compound, space group, observed, functional, remark, result
cubic PbTiO3, Pm-3m, -, r2SCAN+rVV10, -, "hole mass in the heaviest direction 0.48 mₑ; holes' distance to the next band at their edge 1.15 eV; electrons' least distance to the next band, among the states near their edge 0.00 eV; holes' least distance to the next band, among the states near their edge 1.05 eV"
monoclinic CaZn2AsP, P2/m, -, r²SCAN, -, "hole mass in the heaviest direction 0.64 mₑ; holes' distance to the next band at their edge 0.02 eV; electrons' least distance to the next band, among the states near their edge 0.09 eV; holes' least distance to the next band, among the states near their edge 0.00 eV; mean mass of the heavier carrier 0.37 mₑ"
monoclinic Ga5Te6Cl3, Pm, -, r2SCAN+rVV10, or more, hole mass in the heaviest direction 50 mₑ
trigonal copper magnesium telluride Cu2MgTe2, P-3m1, -, r2SCAN+rVV10, -, "hole mass in the heaviest direction 1.41 mₑ; holes' distance to the next band at their edge 0.20 eV; electrons' least distance to the next band, among the states near their edge 1.80 eV; holes' least distance to the next band, among the states near their edge 0.00 eV; complexity factor of the electrons 6.7"
orthorhombic SrPoO3, Pnma, -, r²SCAN, -, "hole mass in the heaviest direction 0.18 mₑ; holes' distance to the next band at their edge 1.25 eV; electrons' least distance to the next band, among the states near their edge 0.11 eV; holes' least distance to the next band, among the states near their edge 1.13 eV; distance from the electrons' edge to the other spin's 0.00 eV; distance from the holes' edge to the other spin's 0.00 eV"
kyawthuite (BiSbO4), -, -, r²SCAN, -, "hole mass in the heaviest direction 9.94 mₑ; holes' distance to the next band at their edge 0.26 eV; electrons' least distance to the next band, among the states near their edge 0.74 eV; holes' least distance to the next band, among the states near their edge 0.10 eV"
tetragonal thallium iron oxide TlFeO2, I-42d, -, r2SCAN+rVV10, -, "hole mass in the heaviest direction 9.78 mₑ; holes' distance to the next band at their edge 0.48 eV; electrons' least distance to the next band, among the states near their edge 0.28 eV; holes' least distance to the next band, among the states near their edge 0.23 eV"
monoclinic RhTeBr, C2/m, -, r2SCAN+rVV10, -, "hole mass in the heaviest direction 2.59 mₑ; holes' distance to the next band at their edge 0.53 eV; electrons' least distance to the next band, among the states near their edge 0.41 eV; holes' least distance to the next band, among the states near their edge 0.34 eV"
orthorhombic strontium magnesium germanide SrMgGe, Pnma, -, r2SCAN+rVV10, -, "hole mass in the heaviest direction 0.53 mₑ; holes' distance to the next band at their edge 0.21 eV; electrons' least distance to the next band, among the states near their edge 0.17 eV; holes' least distance to the next band, among the states near their edge 0.00 eV; mean mass of the heavier carrier 0.41 mₑ; contrast between the electrons' and the holes' directions 12.0"
monoclinic RhPoBr, C2/m, -, r2SCAN+rVV10, -, "hole mass in the heaviest direction 2.14 mₑ; holes' distance to the next band at their edge 0.49 eV; electrons' least distance to the next band, among the states near their edge 0.37 eV; holes' least distance to the next band, among the states near their edge 0.32 eV; mean electron mass within the layers 0.36 mₑ"
tetragonal lead indium iodide PbInI5, P4/n, -, r2SCAN+rVV10, -, "hole mass in the heaviest direction 5.90 mₑ; holes' distance to the next band at their edge 0.00 eV; electrons' least distance to the next band, among the states near their edge 0.03 eV; holes' least distance to the next band, among the states near their edge 0.00 eV; limited density-of-states mass of the electrons 1.58 mₑ"
B2 RbH, -, -, r2SCAN+rVV10, -, "hole mass in the heaviest direction 0.55 mₑ; holes' distance to the next band at their edge 3.00 eV; electrons' least distance to the next band, among the states near their edge 2.80 eV; holes' least distance to the next band, among the states near their edge 3.00 eV; mean mass of the heavier carrier 0.55 mₑ; ratio of the heavier carrier's mean mass to the lighter one's 1.34"
trigonal magnesium cadmium arsenide Mg2CdAs2, P-3m1, -, r2SCAN+rVV10, -, "hole mass in the heaviest direction 1.76 mₑ; holes' distance to the next band at their edge 0.50 eV; electrons' least distance to the next band, among the states near their edge 1.55 eV; holes' least distance to the next band, among the states near their edge 0.24 eV; mean mass of the heavier carrier 0.43 mₑ"
orthorhombic ScSbO4, Cmmm, -, r²SCAN, -, hole mass in the heaviest direction 2.138 mₑ; holes' distance to the next band at their edge 0.67 eV
TlI-type SnS, -, "SnS (orthorhombic, Pnma): hole mass = 0.95 m_e (density-of-states)", r2SCAN+rVV10, -, "hole mass in the heaviest direction 0.63 mₑ; holes' distance to the next band at their edge 1.76 eV; electrons' least distance to the next band, among the states near their edge 2.73 eV; holes' least distance to the next band, among the states near their edge 1.37 eV; mean hole mass within the layers 0.09 mₑ"
YCr2Ga, Fm-3m, -, r2SCAN+rVV10, -, "hole mass in the heaviest direction 0.78 mₑ; holes' distance to the next band at their edge 0.00 eV; electrons' least distance to the next band, among the states near their edge 0.54 eV; holes' least distance to the next band, among the states near their edge 0.00 eV"
rhombohedral K2Zr(BO3)2, R-3m, -, r²SCAN, -, "hole mass in the heaviest direction 30.01 mₑ; holes' distance to the next band at their edge 0.38 eV; electrons' least distance to the next band, among the states near their edge 0.70 eV; holes' least distance to the next band, among the states near their edge 0.30 eV"
monoclinic sodium chromium titanium sulfide NaCrTiS4, Pm, -, r2SCAN+rVV10, -, "hole mass in the heaviest direction 23.63 mₑ; holes' distance to the next band at their edge 0.12 eV; electrons' least distance to the next band, among the states near their edge 0.00 eV; holes' least distance to the next band, among the states near their edge 0.04 eV"
orthorhombic lithium calcium antimonide LiCaSb, Pnma, -, r2SCAN+rVV10, -, "hole mass in the heaviest direction 0.68 mₑ; holes' distance to the next band at their edge 0.20 eV; electrons' least distance to the next band, among the states near their edge 0.00 eV; holes' least distance to the next band, among the states near their edge 0.12 eV; mean mass of the heavier carrier 0.48 mₑ; contrast between the electrons' and the holes' directions 19.7"
tetragonal cesium rubidium lead bromide CsRbPb2Br6, I-42m, -, r2SCAN+rVV10, -, "hole mass in the heaviest direction 0.32 mₑ; holes' distance to the next band at their edge 1.60 eV; electrons' least distance to the next band, among the states near their edge 0.32 eV; holes' least distance to the next band, among the states near their edge 1.47 eV"
monoclinic thallium magnesium hafnium sulfide Tl2MgHfS4, C2/c, -, r2SCAN+rVV10, -, "hole mass in the heaviest direction 0.85 mₑ; holes' distance to the next band at their edge 1.01 eV; electrons' least distance to the next band, among the states near their edge 0.00 eV; holes' least distance to the next band, among the states near their edge 0.90 eV"
MoTe4I, P-1, -, r²SCAN, -, "hole mass in the heaviest direction 1.97 mₑ; holes' distance to the next band at their edge 0.38 eV; electrons' least distance to the next band, among the states near their edge 0.58 eV; holes' least distance to the next band, among the states near their edge 0.26 eV; mean hole mass within the layers in r2SCAN 0.58 mₑ"
Mg3ZnO4, Pmn21, -, r²SCAN, -, "hole mass in the heaviest direction 6.99 mₑ; holes' distance to the next band at their edge 0.11 eV; electrons' least distance to the next band, among the states near their edge 3.67 eV; holes' least distance to the next band, among the states near their edge 0.03 eV"
orthorhombic InS, -, -, r²SCAN, -, "hole mass in the heaviest direction 0.87 mₑ; holes' distance to the next band at their edge 0.97 eV; electrons' least distance to the next band, among the states near their edge 0.64 eV; holes' least distance to the next band, among the states near their edge 0.57 eV; limited density-of-states mass of the electrons in r2SCAN 0.48 mₑ"
cubic rubidium thallium bromide RbTlBr3, Fm-3m, -, r2SCAN+rVV10, -, "hole mass in the heaviest direction 0.48 mₑ; holes' distance to the next band at their edge 1.65 eV; electrons' least distance to the next band, among the states near their edge 4.12 eV; holes' least distance to the next band, among the states near their edge 1.33 eV; distance from the electrons' edge to the other spin's 0.00 eV; distance from the holes' edge to the other spin's 0.00 eV"
Y(OH)2Br, P21/m, -, r²SCAN, -, "hole mass in the heaviest direction 8.44 mₑ; holes' distance to the next band at their edge 0.15 eV; electrons' least distance to the next band, among the states near their edge 0.70 eV; holes' least distance to the next band, among the states near their edge 0.08 eV; electron mass in the lightest direction within the layers in r2SCAN 1.14 mₑ; ratio of the heaviest to the lightest electron mass within the layers in r2SCAN 1.7"
orthorhombic tin oxide SnO, Pca21, -, r²SCAN, -, "hole mass in the heaviest direction 1.57 mₑ; holes' distance to the next band at their edge 0.72 eV; electrons' least distance to the next band, among the states near their edge 0.00 eV; holes' least distance to the next band, among the states near their edge 0.56 eV; electron mass in the lightest direction within the layers in r2SCAN 0.40 mₑ; ratio of the heaviest to the lightest electron mass within the layers in r2SCAN 1.4"
orthorhombic PbICl, Pnma, -, r2SCAN+rVV10, -, "hole mass in the heaviest direction 3.24 mₑ; holes' distance to the next band at their edge 0.42 eV; electrons' least distance to the next band, among the states near their edge 0.00 eV; holes' least distance to the next band, among the states near their edge 0.00 eV; mean mass of the heavier carrier 1.73 mₑ; ratio of the heavier carrier's mean mass to the lighter one's 4.00"
scheelite-type NaReO4, -, -, r²SCAN, -, "hole mass in the heaviest direction 6.60 mₑ; holes' distance to the next band at their edge 0.00 eV; electrons' least distance to the next band, among the states near their edge 0.25 eV; holes' least distance to the next band, among the states near their edge 0.00 eV; distance from the electrons' edge to the other spin's 0.00 eV; distance from the holes' edge to the other spin's 0.00 eV"
CaHgBr4, C2/m, -, r2SCAN+rVV10, -, "hole mass in the heaviest direction 5.88 mₑ; holes' distance to the next band at their edge 0.08 eV; electrons' least distance to the next band, among the states near their edge 3.01 eV; holes' least distance to the next band, among the states near their edge 0.01 eV; mean electron mass within the layers 0.34 mₑ"
rhombohedral HgGe(BO3)2, R-3, -, r²SCAN, -, "hole mass in the heaviest direction 8.69 mₑ; holes' distance to the next band at their edge 0.72 eV; least vertical distance from the electrons' band to the next, near its edge 3.19 eV; holes' least distance to the next band, among the states near their edge 0.15 eV"
perovskite BaZrS3, Pnma, -, r2SCAN+rVV10, -, "hole mass in the heaviest direction 1.81 mₑ; holes' distance to the next band at their edge 0.03 eV; electrons' least distance to the next band, among the states near their edge 0.02 eV; holes' least distance to the next band, among the states near their edge 0.00 eV; distance from the electrons' edge to the other spin's 0.00 eV; distance from the holes' edge to the other spin's 0.00 eV"